Simulation summary

formula & symmetry & theory & result \\
\hline
ZrGe2O6 & P-31m & r²SCAN & phonon thermal conductivity κph in the direction where it is highest, from the Boltzmann equation with r2SCAN at 600 K 8.44 W m-1 K-1 \\
K2MnBr5 & Cmcm & HSE06 & computed band gap Eg 1.57 eV \\